Compound  Space group  Method  Formation energy [eV/atom]
Ag2Se2O7  C2/m  r²SCAN  -0.5
Ti₂NbCo  P4/mmm  r²SCAN  -0.2
Y₄Bi₃  I4̄3d  r2SCAN+rVV10  -1.0
YCuAuIn  F-43m  r²SCAN  -0.6